DFT results

r2SCAN meta-GGA gives a freestanding 1.08-nm-thick (0001)-oriented thin film of hexagonal osmium (Os) in P63/mmc, hexagonal (5 layers of atoms, upper face decorated with ordered nitrogen adatoms at an areal density of 7.7 nm⁻²) a height of N above the film's highest atom of 1.12 Å and a shortest distance from adsorbed N to Os of 1.95 Å.
r2SCAN+rVV10 predicts that the band of the antisymmetric C-H stretch of CH3 bonded to Si (6 modes per cell) at the reacting site after the step N-H* + SiMe3(NMe2) → N-SiMe3* + HNMe2 on GaN(10-10), with one NH2 on each top Ga and one H on each top N (1.0 nm² cell) (remark: not checked against measurements; the product may have lower forms) has an infrared intensity (per cell, field normal to the surface) of 22 km/mol.
DD-r2SCAN predicts that the lithium–vacancy complex (Li_{Ga}–Vac_{O}) in beta-gallium oxide (Ga site: 4-fold O coordination, mean distance 1.84 Å, O site: 3-fold Ga coordination, mean distance 1.91 Å, net moment 2 μB (q = +2) and 1 μB (q = +1)) (remark: such values missed their lab check) has an emission width at 0 K (electron capture at charge +2) of 0.61 eV.
PBEsol on HSE06 geometries gives an osmium atom occupying a zirconium lattice site in monoclinic zirconia (charge -1, spin 1/2, about C1 symmetry, nucleus: O with 3 Zr at 2.14 to 2.29 Å and 1 Os at 2.21 Å, 2.21 Å from the atom with the most spin) an isotropic ¹⁷O hyperfine coupling a of -4.76 MHz, an axial ¹⁷O hyperfine coupling b (A∥ = a + 2b) of -2.61 MHz, a quadrupole coupling eQVzz/h of ¹⁷O of -2.61 MHz and a net spin on the atom (in its Voronoi cell) of 0.020 electrons.